Calculated properties

We ran r²SCAN on the (11-20) surface of Pt3Ni5 [R3m] (4.0 Å film) and found that its workfunction is 4.7 eV.
When Ir substituting for V in scheelite-type YVO4 [I41/a] (12.5% Ir) is calculated with r2SCAN0, the computed widest DOS gap near the Fermi level EF is 3.724 eV and the computed energy gap between occupied and unoccupied states is 3.724 eV. When undoped YVO4 (I41/amd) is measured, the band gap is 3.5 eV (host of activated phosphor).